Calculations on Hf$_{3}$NdS$_{6}$ (I4$_{1}$/amd, No. 141) with r2SCAN+rVV10 yield a smallest principal value of ħω_p of 2.41 eV, an intermediate principal plasma energy normalized to the largest of 1, a solar-weighted absorptance of a planar surface of 55 %, a visible light transmission (VLT) at 10 nm film thickness of 83 %, a plasmonic figure of merit −ε′/ε″ at 633 nm of 0.00 and an optical reflectivity at a wavelength of 633 nm of 8 %.
Calculations on Ga$_{2}$Mo$_{2}$C (P6$_{3}$/mmc, No. 194) with r²SCAN yield a cell volume per atom of 14.4 Å³/atom.
With r²SCAN, we obtain for A15 IrMo$_{3}$(210) surface a work function Φ of 4.47 eV.
Calculations on Cr$_{3}$Fe$_{2}$Ag$_{4}$Na$_{3}$O$_{16}$ (Cm, No. 8) with r2SCAN+U yield a mass density of 4.87 g cm⁻³.